Calculations on the Hg point defect in the Al17Ga13In6N36 host with HSE06 with charge correction, and PBE+U band edges corrected to HSE06 yield a luminescence energy of 2.11 eV.

With HSE06 with charge correction, and PBE+U band edges corrected to HSE06, we obtain for the Hg point defect in the Al12Ga20In4N36 host a luminescence energy of 2.17 eV.

With HSE06 with charge correction, and PBE+U band edges corrected to HSE06, we obtain for the Hg point defect in the Al13Ga19In4N36 host a luminescence energy of 2.21 eV.

Calculations on the Hg point defect in the Al9Ga27N36 host with VASP (PBE+U) yield a luminescence energy of 2.44 eV and a radiative electron capture coefficient of 0.361 10⁻¹³ cm³/s.